Simulation summary

We ran r2SCAN+rVV10 on the band of the O-H stretch of OH bonded to Si (one mode per cell) at the reacting site after the step O-HfI3* + NH3 → O-HfI2(NH2)* + HI (earlier: HfI4 binds at O-H and loses I as HI) on hydroxylated α-cristobalite SiO2(101) (single silanols, 4.9 OH/nm²) (1.6 nm² cell) (remark: the product may have lower forms) and found that its mean length of the stretching bonds is 0.961 Å and its Cartesian force constant between the bond's two atoms (along the bond) is 50.1 eV/Å².
When the band of the Ga-O stretch of OH bonded to Ga (the lower in wavenumber of 2 such; one mode per cell) at the reacting site before the step O-H* + Si(OEt)4 → O-Si(OEt)3* + EtOH on a-InGaZnO4 surface at a coverage of 6.9 OH/nm² (1.2 nm² cell) is calculated with DFT (PBEsol) (remark: one small patch, and a learned potential made the glass), the mean length of the stretching bonds is 1.829 Å.
When the band of the symmetric N-C stretch of CH3 bonded to N (3 modes per cell) at the reacting site after the step N-H* + Hf(NMe2)4 → N-Hf(NMe2)3* + HNMe2 on (10-10) surface of β-Si3N4 bearing 4.5 NH2 and 4.5 NH per square nanometer (1.3 nm² cell) is calculated with rev-vdW-DF2 (remark: the product may have lower forms), the mean length of the stretching bonds is 1.451 Å.
When the band of the O-H stretch of OH bonded to two Hf (one mode per cell) at the reacting site before the step O-H* + HfCl4 → O-HfCl3* + HCl on a-HfO2 surface at a coverage of 6.7 OH/nm² (1.2 nm² cell) is calculated with rev-vdW-DF2 (remark: one small patch, and a learned potential made the glass), the mean length of the stretching bonds is 0.971 Å.
We ran r2SCAN+rVV10 on the band of the Si-H stretch of SiH2 bonded to Cl and Ge (the lower in wavenumber of 2 such; one mode per cell) at the reacting site after the step SiH2Cl2(g) → SiH2Cl* + Cl* (at two bonded surface atoms (bare Si and bare Ge)) on otherwise H-terminated Si(110) (1.3 nm² cell) (remark: the product may have lower forms) and found that its mean length of the stretching bonds is 1.483 Å and its Cartesian force constant between the bond's two atoms (along the bond) is 16.8 eV/Å².
When the band of the symmetric N-C stretch of CH3 bonded to N (one mode per cell) at the reacting site after the step SiMe3(NMe2) → SiMe3* + NMe2* on clean (-111) surface of ZrO2 in the monoclinic phase (1.3 nm² cell) is calculated with DFT (PBEsol) (remark: the product may have lower forms), the mean length of the stretching bonds is 1.466 Å.
We ran rev-vdW-DF2 on the band of the W-F stretch of F bonded to W (one mode per cell) at the reacting site after the step WF4* → WF3* + F* (earlier: WF6 dissociates at its bond to F, then the fragment gives F to the face) on clean Ru(0001) (1.0 nm² cell) (remark: the product may have lower forms) and found that its mean length of the stretching bonds is 1.894 Å.
When the band of the O-H stretch of weakly hydrogen-bonded OH bonded to Hf and two La (one mode per cell) at the reacting site after the step O-H* + HfCl4 → O-HfCl3* + HCl on hydroxylated hexagonal La2O3(0001) at a coverage of 10.0 OH per nm² (1.2 nm² cell) is calculated with rev-vdW-DF2 (remark: one of several forms of this termination; the product may have lower forms), the mean length of the stretching bonds is 0.980 Å.
We ran rev-vdW-DF2 on the band of the symmetric C-H stretch of CH3 bonded to C (one mode per cell) at the reacting site after the step O-H* + Si(nPr)Cl3 → O-Si(nPr)Cl2* + HCl on hydroxylated α-Al2O3(0001) with a bridging OH density of 15.3 nm⁻² (1.4 nm² cell) (remark: the product may have lower forms) and found that its mean length of the stretching bonds is 1.105 Å.
We ran rev-vdW-DF2 on the band of the O-H stretch of hydrogen-bonded OH bonded to Si (the 3rd highest in wavenumber of 3 such; one mode per cell) at the reacting site after the step O-H* + Hf(NMe2)4 → O-Hf(NMe2)3* + HNMe2 on 4H-SiC(0001) surface with each topmost Si atom terminated by one OH group (1.0 nm² cell) (remark: an idealized termination; the product may have lower forms) and found that its mean length of the stretching bonds is 1.058 Å.
We ran rev-vdW-DF2 on the band of the less bonded S-H stretch of hydrogen-bonded SH2 bonded to Zn (the lower in wavenumber of 2 such; one mode per cell) at the reacting site after the step S-H* + SiMe3(NMe2) → S-SiMe3* + HNMe2 on one-third dissociated H2S monolayer on zinc-blende ZnS(110) (one molecule per surface Zn, fragments SH and H) (1.2 nm² cell) (remark: the product may have lower forms) and found that its mean length of the stretching bonds is 1.382 Å.